DFT (r2SCAN) predicts that orthorhombic GeO (Imm2) (at 4 GPa) has a calculated band gap of 2.03 eV.
optB86b-vdW+SOC gives CuC2N2O2 (P-1) (remark: not the ground state) a calculated band gap of 0.00 eV.
hybrid DFT (HSE06) gives rhombohedral CN2Ni (R-3m) (-3% biaxial strain in the (0001) plane) (remark: doubtful: two programs disagree under PBEsol) a calculated band gap of 2.96 eV.
HSEsol predicts that orthorhombic CuIrTi (Cmcm) (at 5 GPa) has a calculated band gap of 0.00 eV.
GW (G₀W₀@HSE06) gives orthorhombic Ca2FP (Pmmn) (+3% biaxial strain in the (001) plane) a calculated band gap of 2.81 eV.
Experiment gives unstrained ZnS (β, F-43m) a band gap of 3.54 eV (300 K). rSCAN predicts that zinc-blende ZnS (F-43m) (-3% uniaxial strain along [001]) has a calculated band gap of 2.57 eV.
HSE12 predicts that trigonal Se3TeVZr (P3m1) has a calculated band gap of 0.00 eV.
DFT (r2SCAN) predicts that orthorhombic GaInLu3N5 (Imm2) has a calculated band gap of 1.68 eV.
GLLB-SC gives monoclinic Cd3In3P3SSe2 (Cm) (at 0.5 GPa) a calculated band gap of 1.41 eV.
DFT-PBEsol gives RbKBaSrBr6 (R3) (on the lattice of RbKBaSrI6) a calculated band gap of 4.12 eV.
r2SCAN+D3(BJ) gives trigonal ordered PtSe1.2Te0.8 (P3m1) (+0.75% uniaxial strain along [11-20]) a calculated band gap of 0.00 eV.
hybrid DFT (HSE06) gives trigonal C5Mo2W2Zr (P3m1) a calculated band gap of 0.00 eV.
As measured, unstrained O2Si (quartz, P3121) has a band gap of 9.0 eV (approximate). SCAN+rVV10 gives quartz (O2Si) (P3_221) (+2% biaxial strain in the (0001) plane, other dimensions held) a calculated band gap of 6.40 eV.
hybrid DFT (HSE06) predicts that rhombohedral AlIn2N4Sc (R3m) (+1% biaxial strain in the (0001) plane) has a calculated band gap of 2.72 eV.
hybrid DFT (HSE06) predicts that rhombohedral CsLuSeTe (R3m) has a calculated band gap of 2.04 eV.
hybrid DFT (HSE06) gives orthorhombic CSi3Sn2 (Imm2) (+1.5% biaxial strain in the (100) plane) a calculated band gap of 0.00 eV.
hybrid DFT (HSE06) predicts that monoclinic SbTe2 (C2/m) has a calculated band gap of 0.00 eV.
DD-r2SCANH gives monoclinic BrS2Sb2ScSe2 (C2/m) (-1% uniaxial strain along [010]) a calculated band gap of 2.04 eV.
r2SCAN+D3(BJ) gives In2Te5 (C2/m) (+1.5% uniaxial strain along [010]) a calculated band gap of 0.84 eV.
hybrid DFT (HSE06) predicts that tetragonal As2LaNi2 (I4/mmm) (+0.75% biaxial strain in the (001) plane) has a calculated band gap of 0.00 eV.
HSEsol+SOC gives monoclinic AuInSe4 (C2/m) a calculated band gap of 0.00 eV.
hybrid DFT (HSE06) gives BeCdGeS2O2 (C2) a calculated band gap of 2.45 eV.
HISS gives rhombohedral Ni3Pt (R-3m) (+4.5% shear strain between [1-100] and [0001]) (remark: doubtful: the cell isn't fully relaxed) a calculated band gap of 0.00 eV.
r2SCAN+D3(BJ)-ATM predicts that Al4Te3S (Cm) has a calculated band gap of 1.36 eV.
DFT (r2SCAN) predicts that Cd3ZnS2Se2 (R3m) has a calculated band gap of 1.25 eV.
As measured, unstrained O2Ti (anatase, I41/amd) has a band gap of 3.26 eV. vdW-DF2 predicts that anatase (O2Ti) (+2% biaxial strain in the (100) plane) has a calculated band gap of 2.12 eV.
rVV10 gives trigonal Bi4Sb2Se3 (P-3m1) (on the lattice of Bi4As2Se3) a calculated band gap of 0.33 eV.
DD-PBE0 gives cubic AlNbO6Sr2 (Fm-3m) a calculated band gap of 5.04 eV.
rSCAN predicts that BAl2P2As (P3m1) has a calculated band gap of 0.86 eV.
hybrid DFT (HSE06) predicts that monoclinic Ge2S2Se (Cc) has a calculated band gap of 2.15 eV.
HSE12s+SOC gives cubic Al4SrY (F-43m) (+1% biaxial strain in the (110) plane) a calculated band gap of 0.00 eV.
N12 gives rhombohedral HgS3TeZn3 (R3m) a calculated band gap of 0.00 eV.